compound  case  method  remark  arithmetic mean of the Voigt and Reuss bulk moduli [GPa]  G_VRH [GPa]
Hf0.5Zr0.5O2 (polar orthorhombic Pca2₁) doped with Tm on 18.8% of the cation sublattice and charge-balanced by vacancies on 4.69% of O sites  stress-free, one quasi-random Hf13Zr13Tm6O61 cell  r²SCAN+rVV10  not checked against measurements; the polar phase is strongly distorted  214  90